DFT results

LuFeB4 (Pbam, no. 55) by PBE => volume 9 Å³ per atom